Calculated properties

Crystal; Space group; Functional; Volume [Å³/atom]
Y-Sc-Mg compound YSc₂Mg₃; P4/mmm; r2SCAN; 25
Rh₂Se₃ (rhodium selenide); R-3c; r2SCAN; 19
Sc-Cu-Zn compound Sc₃Cu₄Zn₂; C2/m; r2SCAN; 16
Hf3ZrMn2; P4/mmm; r2SCAN; 20
CaTbCuSe₂S; Cmcm; r2SCAN; 22
MgV₄O₁₀ (magnesium vanadium oxide); Pm; r²SCAN+U; 12
Sc-Pd-Sn compound Sc₂Pd₃Sn₂; R3m; r2SCAN; 19
LiCe₃(PO₄)₄; P1; r²SCAN+U; 13
Zr₃V₃C (zirconium vanadium carbide); Fd-3m; r2SCAN; 17
Sr-Zn compound SrZn₆; Pnma; r2SCAN; 17
LiFe2Br8; P-1; r²SCAN+U+rVV10; 30
Hf-Mn-Au compound Hf₂MnAu; P4/mmm; r2SCAN; 19
Sn3As2Te6; R-3m; r²SCAN+rVV10; 30
Rb₂CuCo₃F₁₂ (rubidium copper cobalt fluoride); P-1; r²SCAN+U; 15
La2MnRh3Sn4; P-4m2; r2SCAN; 22
TlPu₂S₆ (thallium plutonium sulfide); Immm; r2SCAN; 25